Simulation summary

ordered In<sub>0.25</sub>Al<sub>0.75</sub>As<sub>0.25</sub>Sb<sub>0.75</sub> in R3m, rhombohedral | SevenNet-l3i5 (machine-learned potential) | second-order elastic constant C<sub>44</sub>: 15.02 GPa | ν<sub>VRH</sub>: 0.339 | Vickers hardness predicted by an empirical model: 2.568 GPa | longitudinal sound speed in the polycrystalline material: 3.985 km s⁻¹ | polycrystalline transverse sound velocity: 1.968 km s⁻¹ | Debye characteristic temperature from elastic data: 211.5 K